DFT results

Compound  Space group  System  Functional  Remark  Result
ZnIn2S4 (zinc indium sulfide)  Fd-3m, #227  neutral vacant In site, supercell size: 28 atoms  PBEsol  doubtful  M_tot per cell 1.001 Bohr magnetons
GaAl5N6  Cm  neutral Al interstitial, 36-atom cell  r²SCAN+D3(BJ)  -  M_tot per cell 1 Bohr magnetons; largest single-site spin moment (m_max) 0.161 Bohr magnetons
Al3PAsSb  P3m1, #156  neutral vacant Sb site, supercell size: 24 atoms  PBEsol+D3  doubtful  M_tot per cell 0.960 Bohr magnetons
Mg4ZnO5  R-3m  neutral Li interstitial, 40-atom cell  LDA  doubtful  M_tot per cell 0.101 Bohr magnetons; largest single-site spin moment (m_max) 0.013 Bohr magnetons
ordered Ga0.5Al1.5O3  R3, #146  neutral vacant Al site (site 2 of 3), supercell size: 40 atoms  PBE  -  M_tot per cell 3 Bohr magnetons; largest single-site spin moment (m_max) 0.252 Bohr magnetons
wurtzite ZnS  P63mc  neutral Li interstitial, 36-atom cell  PBE  doubtful  M_tot per cell 0.069 Bohr magnetons; largest single-site spin moment (m_max) 0.002 Bohr magnetons
GeBiInTe4  -  Bi-site Pb in a sheet, +1% in-plane biaxial strain, 1 in 4 substituted  LDA  doubtful: the moment doesn't fit the electron count, so bands are partly filled on this k-mesh  M_tot per cell 0.531 Bohr magnetons; largest single-site spin moment (m_max) 0.030 Bohr magnetons
ordered LiTa0.5Nb0.5O3  R3, #146  Ta-site Ti, site fraction 1/4  LDA  doubtful  M_tot per cell 0.999 Bohr magnetons
CdHgSeTe  Pmm2  neutral Te-on-Hg antisite, 32-atom cell  LDA  doubtful: the moment doesn't fit the electron count, so bands are partly filled on this k-mesh  M_tot per cell 1.858 Bohr magnetons; largest single-site spin moment (m_max) 0.912 Bohr magnetons
HfSe2 (hafnium diselenide)  -  neutral vacant Hf site in a sheet, supercell size: 36 atoms  LDA  doubtful: the moment doesn't fit the electron count, so bands are partly filled on this k-mesh  M_tot per cell 1.5 Bohr magnetons; largest single-site spin moment (m_max) 0.225 Bohr magnetons
Mg6S5Se  P3m1, #156  Se-site As, site fraction 1/4  PBE  doubtful: the moment doesn't fit the electron count, so bands are partly filled on this k-mesh  M_tot per cell 0.778 Bohr magnetons; largest single-site spin moment (m_max) 0.440 Bohr magnetons
ordered In0.5Ga0.5Te  -  Ga-site Ge in a sheet, 11.1% Ge doping  PBEsol  doubtful  M_tot per cell 0.500 Bohr magnetons; largest single-site spin moment (m_max) 0.040 Bohr magnetons
ordered Ga0.5Al0.5As  Cm, #8  neutral vacant Ga site (site 2 of 3), supercell size: 36 atoms  PBEsol  doubtful  M_tot per cell 0.250 Bohr magnetons; largest single-site spin moment (m_max) 0.035 Bohr magnetons
InAl2N3  Cmc21, #36  N-site C (3-fold site), site fraction 1/18  r²SCAN  -  M_tot per cell 1 Bohr magnetons; largest single-site spin moment (m_max) 0.360 Bohr magnetons
GaAlNP  R3m, #160  neutral vacant P site, supercell size: 28 atoms  AM05  doubtful  M_tot per cell 0.926 Bohr magnetons
Ga2S2Te  I41md, #109  neutral vacant Ga site, supercell size: 30 atoms  PBE+D3(BJ)  -  M_tot per cell 0.930 Bohr magnetons; largest single-site spin moment (m_max) 0.181 Bohr magnetons